Crystal & Space group & Case & Method & Remark & Result \\
\hline
Ag & No. 225 & Mn_Ag center & r²SCAN & the same calculation in PBEsol missed its lab check & V_rel -1.1 Å^3; dE_f/dε for biaxial strain in the (111) plane, tension positive 8 meV/%; dE_f/dε (uniaxial stress ∥ [100], tensile ε > 0) 1 meV/% \\
single Ru adatom on the Ta(110) surface whose outermost layer is one-quarter In & - & - & GGA-PBEsol & not checked against measurements; the added element's arrangement is assumed & lowest-barrier direction's hop activation energy 1.861 eV; adatom–substrate atom exchange barrier 1.475 eV \\
SiI3N(C(CH3)(NCH3))(CH3) adsorbed on Si-terminated MnP-type RhSi(011) (axes b < a < c) & - & - & optB88-vdW//rev-vdW-DF2 & the same calculation in rev-vdW-DF2 missed its lab check; a lower, chelated state may have been missed & ΔE_ads (negative for stable adsorption) -1.65 eV; ΔE_form against gas-phase CH4, NH3, SiH4, HI and H2 0.05 eV \\
Si0.5Ge0.5(100)-(2×1):H (1 H per dimer atom) & - & reaction Si-H* + Ge2H6 → Si-GeH2(GeH3)* + H2, slab cell with a surface area of 1.22 nm² & HSE06-D3(BJ)//r2SCAN+rVV10 & not checked against measurements; one random arrangement of the alloy & energy of the adsorbed products relative to the separated reactants -0.73 eV; reaction energy from the separated reactants to the separated products -0.66 eV; reaction energy for desorption of the gaseous product 0.07 eV \\
lone molybdenum adatom at a close-packed step on Mo(110) whose edge has bismuth in every second site & - & - & transition-state theory on RPBE with r2SCAN+rVV10's prefactor & the same calculation in r2SCAN+rVV10 missed its lab check on barriers; the adatom is metastable, as it's lower once it enters or rearranges the surface; the added element's arrangement is assumed; the prefactor is assumed, and may be tenfold off & exchange-mediated step-descent rate per path, 25 °C 3.4e+06 s⁻¹; exchange-mediated step-descent rate per path, 100 °C 4.9e+07 s⁻¹; exchange-mediated step-descent rate per path, 250 °C 1e+09 s⁻¹; exchange-mediated step-descent rate per path, 400 °C 5.5e+09 s⁻¹ \\
the 180° domain wall on (100) in tetragonal PbTiO3 & - & held at its room-temperature lattice & HSE06 on r2SCAN+rVV10 geometries & not checked against measurements & γDW 212.2 mJ/m² \\
gaseous TaF2⁺ & - & triplet, cation of: tantalum difluoride & ωB97X-D3(BJ) & - & net atomic charge of tantalum in the Hirshfeld scheme 1.24 e; Hirshfeld (stockholder) charge of each F atom -0.12 e; Hirshfeld Nα − Nβ for the Ta atom 1.95; Hirshfeld spin population on each F atom 0.02 \\
beta-Ga2O3 & No. 12 & Cu diffusing interstitially, path: the lowest for long-range travel along one line, charge +2 & GGA-PBEsol & a rival form or path lies close; not checked against measurements & ΔVm (> 0 if the migration barrier rises under compression) -1.2 Å^3 \\
peroxide defect formed by hole self-trapping (charge state +2) in a-InGaZnO4 & - & localized within a few Å of a VBM O site, initial d(O–Zn) = 1.89, 1.98, 2.00, 2.00 Å & r²SCAN & a learned potential made the glass; not checked against measurements, and a related check on crystals missed; one site in one model; the holes would rather be in the valence band & trap depth Ec − Et (+2/0) 1.34 eV; trap level Et − Ev (+2/0) -0.05 eV \\
reaction TiHCpCl2* → TiCpCl2* + H* on Al-terminated γ-TiAl(110) & - & - & optB88-vdW//rev-vdW-DF2 & this method puts whole depositions too far uphill & surface reaction energy ΔE, each adsorbate in its own cell -0.24 eV \\
amorphous In-Ga-Zn oxide (In:Ga:Zn = 3:2:1) & - & In atom (neighbours O at 2.12, 2.12, 2.14, 2.14 and 2.16 Å; nearest metal Zn at 3.07 Å; 2.2 Å from the defect) at an O vacancy (charge +2; the missing O was bonded to 2 In and 1 Ga; nearest metals In at 2.2 Å, Ga at 2.3 Å, In at 2.6 Å, In at 3.0 Å and Ga at 3.4 Å) & LAK ΔSCF on r2SCAN geometries & not checked against measurements; a learned potential made the glass; without the cell's charged background, about 0.2 eV higher per unit of positive charge & In 3d core-level binding energy shift relative to the In average in the defect-free film 0.36 eV \\
Al & No. 225 & Ru-F pair (Ru on Al's site and F off-centre on a vacant Al site), 108 atoms in the defect-free supercell & RPBE on rescaled r2SCAN geometries & not checked against measurements; takes r2SCAN's k-mesh correction, which is too large for this functional; may include binding to the vacancy beside F; may not be converged with the k-mesh; only an order of magnitude, with no vibrational entropy & log10 of the equilibrium association constant K = [XY]/([X][Y]) in dilute solution at 100 °C (pair and free-solute concentrations per host atom) 3.2; log10 of the equilibrium association constant K = [XY]/([X][Y]) in dilute solution at 400 °C (pair and free-solute concentrations per host atom) 2.3 \\
α-cristobalite SiO2 cut along the (101) plane and hydroxylated to 4.9 Q³ Si–OH groups per nm² & - & etch step (*NH)(*O)2SiF + HF(g) + H2O(g) → (*NH)(*O)SiF2 + *OH + H2O(g) (HF breaking the Si-O back bond, with H2O as the proton's relay; NH in place of one of the site's O neighbours), 1.63 nm² slab model & r2SCAN+rVV10 & - & vacuum-aligned HOMO level of the starting slab -7.45 eV; E_LUMO − E_vac of the slab before reaction -1.46 eV; top of the slab's occupied states relative to vacuum at the end of the step, with any evolved gas removed -7.60 eV; position of the slab's lowest empty electronic level after the step and loss of any gaseous product (vacuum level set to zero) -1.53 eV \\
α-quartz GeO2 & P3121 & interstitial As, in the lowest form on its migration path & GGA-PBEsol & a rival form or path lies close; not checked against measurements & Ω_rel for q = +3 with EF at the valence-band maximum 9.0 Å^3; relaxation volume for q = +3, EF at the CBM 23.9 Å^3 \\
reaction Ni(CH2CHCH2)2(g) + SiH3CH3(g) → NiSi(s) + 7/2 C2H2(g) + 9/2 H2(g) & - & - & optB88-vdW//rev-vdW-DF2 & this method missed its lab check, putting depositions too far uphill & reaction energy (electronic) 6.96 eV; free energy change of the reaction at 200 °C, 1 bar of each gas 2.31 eV; free energy change of the reaction at 300 °C, 1 bar of each gas 1.52 eV; free energy change of the reaction at 400 °C, 1 bar of each gas 0.71 eV \\
orthorhombic antipolar HfO2 (space group No. 61, Pbca) containing strontium on 3.12% of its cation sites and charge-balancing oxygen vacancies on 1.56% of its O sites & - & polar-phase (001) in-plane lattice, ε∥ = -2%, this phase in its lowest-energy epitaxial orientation, single quasirandom Hf31SrO63 supercell & HSE06 on r2SCAN+rVV10 geometries & not checked against measurements & calculated energy gap (counting any defect levels) 5.88 eV \\
clean (111)-oriented platinum surface & - & one impact of a neutral 6.8 eV Xe atom, target at 0 K, bombarded at 45° to the normal, line of incidence 1.63 and 1.95 Å from two Pt atoms in the top surface plane & r2SCAN molecular dynamics & one trajectory, not a mean & final KE of the retained atoms (t = 424 fs) 1.09 eV; potential-energy increase ΔEp in the final frame, at 424 fs 1.02 eV; energy extracted by the damping forces emulating the rest of the solid over the whole 424 fs run 0.94 eV \\
c-CH(CH2CH3)CH2CH2CH2CH2/Ir(211) & - & - & rev-vdW-DF2 & - & longest carbon-carbon bond length in the adsorbate 1.55 Å; longest C–H bond in the adsorbed species 1.16 Å \\
freestanding Hf0.5Zr0.5O2 membrane with (001) faces and 2 cation layers, derived from the polar oIII polymorph (Pca2_1) & - & 2 H2O adsorbed for every 26 Å² of each face, alternately stacked Hf and Zr planes, polar direction parallel to c & r2SCAN+rVV10 & not checked against measurements; it may have no barrier to the lower form; only metastable & relative change in interlayer spacing from the bulk value for cation layers 1 and 2 (layer 1 at the positive face of the polarisation) 2.9 % \\
ion-pair production in the gas phase (e + Si2Cl6 → Si(SiCl3)Cl2⁺ + Cl⁻ + e) & - & - & PBE0-D3(BJ)//ωB97X-D3(BJ) & not checked against measurements & thermochemical threshold at 0 K 8.58 eV \\
O vacancy in amorphous In–Ga–Zn–O with a cation ratio In:Ga:Zn of 1:3:2 & - & 168-atom model no. 8, EF = E_CBM, chemical potential from ½O2 & HSE & a learned potential made the glass; not checked against measurements & E_form,min + E_mig (long-range), charge +2 4.37 eV \\
F on O's site in amorphous In-Ga oxide (In:Ga = 2:1) & - & at an O site originally bonded to Ga at 1.85 Å, Ga at 1.87 Å, In at 2.30 Å, Fermi level at the conduction band minimum, against ½F2 and ½O2 & HSE06 (relaxed in HSE06) & a learned potential made the glass; not checked against measurements; one site in one model; may include the glass's own relaxation; the glass itself moved as HSE06 relaxed it & defect formation energy, q = +1 -0.98 eV; defect formation energy, q = -1 1.46 eV \\
Ru & No. 194 & N diffusing interstitially, top of the minimum-energy path for diffusion along [001], 3 Ru in the first coordination shell of N & r²SCAN & - & shortest N-Ru interatomic distance 1.82 Å; distance between the N atom and the closest Ru site of the perfect lattice 1.56 Å; jump length λ of the nitrogen atom 2.13 Å \\
wurtzite Al0.75Sc0.25N with Si on 2.08% of the cation sites and C on 2.08% of the anion sites & - & stress-free, one quasi-random Al35Sc12SiCN47 cell & GGA-PBEsol & - & clamped static relative permittivity perpendicular to the c axis 9.70; clamped static relative permittivity along the c axis 13.09 \\